Calculated properties

LAK on r²SCAN geometries run on amorphous Ga-Zn-O with Ga:Zn = 2:1, O atom (bonded to 1 Ga and 3 Zn; 3.35 Å from the defect) at interstitial H (charge -1; as H on metal; nearest metals Ga at 1.6 Å, Zn at 2.5 Å, Zn at 3.0 Å, Zn at 3.1 Å and Zn at 3.2 Å) (remark: such values missed their lab check; a learned potential made the glass; usually not the lowest form at this charge) finished: ¹⁷O quadrupole coupling constant (C_Q) = 2.32 MHz
HSE06 on r²SCAN geometries run on amorphous In-Ga oxide (In:Ga = 1:2), O atom (neighbours Ga at 1.83 Å (which has 4 O), In at 2.12 Å (5 O), In at 2.17 Å (5 O); 2.51 Å from the defect) at an O vacancy holding one H (charge +1; as H on metal; the missing O was bonded to 2 In and 1 Ga; nearest metals Ga at 1.7 Å, In at 2.1 Å, In at 2.3 Å, Ga at 3.4 Å and Ga at 3.5 Å) (remark: such values missed their lab check; a learned potential made the glass) finished: ¹⁷O quadrupole coupling constant (C_Q) = 6.52 MHz, η (EFG) = 0.21